Crystal	Symmetry	System	Functional	Calculated electronic band gap [eV]
orthorhombic IrGa	Pnma	-	DFT (LDA)	0.00
orthorhombic BaPt2CuAgAu	Cccm	1 + 1 superlattice	DFT-HSE06	0.00
cubic MoMnCoGa	F-43m	-	DFT-PBEsol	0.00
silicon(IV) sulfide (SiS2)	-	free-standing 2D crystal, two layers, turned 180°, S over S	HSE06+D3	2.23
CoPdGe2	Pmc21	1 + 1 superlattice	HISS	0.00
tantalum(IV) selenide (TaSe2)	-	free-standing 2D crystal, two layers, parallel, Se over a deeper Se	vdW-DF3-opt2	0.00
Ni2AsSe2	-	free-standing 2D crystal	r2SCAN+D3(BJ)	0.00
tetragonal Ta3Fe2	I4/mmm	-	DFT-HSE06	0.00